purple plague (AuAl2) [Fm-3m] / WC / polycrystalline Poisson's ratio ν (Hill average) 0.341 / longitudinal acoustic velocity (polycrystalline average) 4.589 km s⁻¹ / speed of sound (shear waves, polycrystal) 2.257 km s⁻¹ / Debye temperature from elastic constants 285.9 K; vs expt.: Debye temperature 297 K (CaF2 type, calorimetric, from 1.4-4.2 K heat capacity, low-temperature calorimetry)
PdGa [Pm-3m] / HSE06 / polycrystalline Poisson's ratio ν (Hill average) 0.402 / longitudinal acoustic velocity (polycrystalline average) 4.324 km s⁻¹ / speed of sound (shear waves, polycrystal) 1.750 km s⁻¹ / Debye temperature from elastic constants 241.0 K